Calculated properties

- Ti (space group Fm-3m): GFN1-xTB (tight binding) ΔE vs. BCC -147.5 meV per atom
- rhombohedral In (space group R-3m): PBEsol (remark: doubtful: it includes the strain energy of another functional's geometry) ΔE vs. BCC -9.50 meV per atom
- beta-Co, starting from orthorhombic Fmmm: PET-OMat-S (machine-learned potential) ΔE vs. BCC -84.61 meV per atom
- face-centered cubic Na: AM05 (remark: doubtful: it includes the strain energy of another functional's geometry) ΔE vs. BCC 2.43 meV per atom
- Cs (space group P63/mmc): MACE-MPA-0 (machine-learned potential) (remark: doubtful: it relaxed to a cell whose proportions differ from the given one's by over 8%) ΔE vs. BCC 13.53 meV per atom
- hcp Cr (space group P6_3/mmc): r²SCAN (remark: doubtful: it includes the strain energy of another functional's geometry) ΔE vs. BCC 485.2 meV per atom
- fcc Nb: GFN1-xTB (tight binding) ΔE vs. BCC 157.0 meV per atom
- cubic Mo (space group Fm-3m): r²SCAN (remark: doubtful: it includes the strain energy of another functional's geometry) ΔE vs. BCC 474.5 meV per atom